First-principles data

## MnFe8Pt2Pd in Pm
PBEsol results
remark: not the ground state
density of states within about 0.4 eV of the Fermi level: 1.250 states/eV per atom
spin polarisation near the Fermi level: -24.25 %
largest spin moment on one atom: 3.092 μB

## Y2Ir3Si5 in C2/c, No. 15
r2SCAN results
lattice constant a: 12.82 Å
lattice constant b: 9.938 Å
lattice constant c: 5.815 Å

## (0001) MnNi3 surface in P63/mmc, No. 194, 8.1 Å film
rev-vdW-DF2 results
magnetic moment: 1.32 μB/atom

## V3Mo2Ru in P4/mmm, No. 123
MACE-MPA-0 (machine-learned potential) results
remark: without LO-TO splitting
highest zone-center phonon: 324 cm-1

## Ca3Lu4O9 in R3
HSE06 results
lattice constant a: 5.717 Å
lattice constant c: 24.58 Å

## NaCr5Se8 in C2/m, No. 12, Se_i^0, 28-atom cell
N12-SX results
calculated widest gap near the Fermi level: 0.981 eV
calculated gap between filled and empty levels: 0.981 eV
net spin moment of the cell: 30 μB
largest spin moment on one atom: 2.934 μB

## Pb2Sn2Se2STe in Amm2, No. 38
rVV10 results
volume: 29.6 Å³/atom

## (001) Ta8Pt surface in Fmmm, No. 69, 20.5 Å film
HSE03 results
calculated band gap: 0.00 eV

## Ti3Nb2Ru5 in P2/m, No. 10
PBEsol results
bulk modulus: 243 GPa

## (11-20) ScAgSn surface in P-6m2, No. 187, 11.7 Å film
r2SCAN results
calculated band gap: 0.00 eV

## dolomite-type MnB2SnO6, Si_B, 1 in 8
HSE06 results
calculated widest gap near the Fermi level: 1.822 eV
calculated gap between filled and empty levels: 1.075 eV
net spin moment of the cell: 19 μB
largest spin moment on one atom: 4.456 μB

## (010) MnZnF4 surface in P21/c, No. 14, 9.6 Å film
HSE06 results
remark: not the ground state
calculated band gap: 4.01 eV

## Ti6RuCu5 in Cmm2, (010) surface, 6.5 Å film
PBEsol results
surface energy: 1.91 J/m2

## 6R-TaSe2 in R3m, P substituting for Se (site 1 of 4), 1 in 16
rVV10 results
substitution energy: 0.67 eV

## SrPdSb in P63/mmc, No. 194, Ag_Pd, 1 in 12
TM results
remark: doubtful: it includes the strain energy of another functional's geometry
substitution energy: 0.52 eV

## Fe4NiIn2 in C2/m
r2SCAN results
density of states within about 0.4 eV of the Fermi level: 0.585 states/eV per atom
spin polarisation near the Fermi level: -41.90 %
largest spin moment on one atom: 2.793 μB